Simulation summary

DFT (r2SCAN) run on Au2InSb [P21/m], P21/m order with 60% unlike pairs (remark: doubtful) finished: energy relative to the Pm order = 5.064 meV/atom
hybrid DFT (HSE06) run on ordered InTe0.25S0.75 [C2/m], Cm atomic arrangement with 50% mixed pairs (remark: doubtful: it includes the strain energy of another functional's geometry) finished: energy relative to the Pm order = -8.303 meV/atom
DFT (LDA) run on BaSrH2Br4 [P1], P1 atomic arrangement with 50% mixed pairs (remark: doubtful: it includes the strain energy of another functional's geometry) finished: energy relative to the Pm order = 6.733 meV/atom
optPBE-vdW run on Co2Cu2In2BiSb [P1], P1 atomic arrangement with 67% mixed pairs (remark: doubtful: it includes the strain energy of another functional's geometry) finished: energy relative to the Pm order = -2.410 meV/atom
r2SCAN+rVV10 run on Pb3GeSe4 [Pm], P1 ordered phase finished: energy relative to the Pm order = 0.000 meV/atom
WC run on In4N3P [Cc] (remark: doubtful: it includes the strain energy of another functional's geometry) finished: energy relative to the Pm order = 3.307 meV/atom
DFT (r2SCAN) run on HfWO5 [C2/m], Cm order with 71% unlike pairs (remark: doubtful) finished: energy relative to the Pm order = -44.42 meV/atom
r2SCAN+rVV10 run on ordered Mg0.5Zn0.5O [Cm] (remark: doubtful: it includes the strain energy of another functional's geometry) finished: energy relative to the Pm order = 0.747 meV/atom
DFT (PBEsol) run on Co3RuNi4Si4 [P-1] finished: energy relative to the Pm order = -1.576 meV/atom
hybrid DFT (HSE06) run on ZnInGaSnN4 [Amm2], Cm atomic arrangement with 50% mixed pairs (remark: doubtful: it includes the strain energy of another functional's geometry) finished: energy relative to the Pm order = 20.28 meV/atom
DFT (PBEsol) run on RhNiSi3Ge [P21/m] finished: energy relative to the Pm order = -0.609 meV/atom
DFT (LDA) run on In3GaAl2Sb6 [Cm], Cm order with 67% unlike pairs (remark: doubtful: it includes the strain energy of another functional's geometry) finished: energy relative to the Pm order = 0.445 meV/atom
DFT (r2SCAN) run on ordered Al0.25In0.75S [Cc] (remark: doubtful: it includes the strain energy of another functional's geometry) finished: energy relative to the Pm order = -8.664 meV/atom
HISS run on PdPt3Si4 [Cc] (remark: doubtful: it includes the strain energy of another functional's geometry) finished: energy relative to the Pm order = -2.218 meV/atom
RPA@r2SCAN run on V2Se3SH2 [R3m] finished: energy relative to the Pm order = -11.22 meV/atom
DFT (r2SCAN) run on Na2Sb2SeS3 [R-3m] (remark: doubtful: the cell's symmetry or starting geometry may have kept it from a lower structure) finished: energy relative to the Pm order = 6.826 meV/atom
HSE06+D3(BJ) run on ordered HgSe0.75S0.25 [P-1] (remark: doubtful: it includes the strain energy of another functional's geometry) finished: energy relative to the Pm order = -0.265 meV/atom
PBE0 run on InAl2GaP3Sb [Imm2] (remark: doubtful: it includes the strain energy of another functional's geometry) finished: energy relative to the Pm order = -1.642 meV/atom
hybrid DFT (HSE06) run on Ba2SrCaSe3S [C2/m], C2/m order with 42% unlike pairs finished: energy relative to the Pm order = -0.039 meV/atom
optB88-vdW run on Ba2Pd2SeS3 [C2] (remark: doubtful: it includes the strain energy of another functional's geometry) finished: energy relative to the Pm order = -1.621 meV/atom
vdW-DF-cx run on TaNbS4 [Pc] (remark: doubtful: it includes the strain energy of another functional's geometry) finished: energy relative to the Pm order = 1.474 meV/atom
HSE12 run on TaV3Co4Ge4 [Cm] (remark: doubtful: it includes the strain energy of another functional's geometry) finished: energy relative to the Pm order = 3.901 meV/atom
HSEsol run on NbPtAg3Pd [P1] (remark: doubtful: it includes the strain energy of another functional's geometry) finished: energy relative to the Pm order = -0.634 meV/atom
SCAN run on K2MgZrSe3S [P1] (remark: doubtful: it includes the strain energy of another functional's geometry) finished: energy relative to the Pm order = 4.506 meV/atom